Simulation summary

r²SCAN run on amorphous Ga-Zn oxide (Ga:Zn = 5:1), 12 Zn atoms, defect-free, quenched sample 6 (remark: not checked against measurements; a learned potential made the glass) finished: standard deviation of the initial-state Zn 1s core-level shift across atoms = 0.29 eV, initial-state min(E_B) − ⟨E_B⟩ for Zn 1s = -0.49 eV, highest Zn 1s binding energy shift from the atoms' average in the initial-state approximation = 0.38 eV
r²SCAN run on amorphous indium-zinc oxide (1:1 In:Zn), 36 Zn atoms, undefected host, quenched structure no. 7 (remark: not checked against measurements; a learned potential made the glass) finished: standard deviation of the initial-state Zn 1s core-level shift across atoms = 0.22 eV, initial-state min(E_B) − ⟨E_B⟩ for Zn 1s = -0.49 eV, highest Zn 1s binding energy shift from the atoms' average in the initial-state approximation = 0.34 eV